DFT results

Within HSE06//r2SCAN+rVV10, a lone Rh ad-atom directly on GaAs(110), with no layer in between (remark: the same calculation in r2SCAN+rVV10 missed its lab check on barriers; it lies within the top layers, so is no ordinary adatom; the saddle lies beneath the surface) is found to have a hopping diffusion barrier in the second easiest direction of 1.310 eV.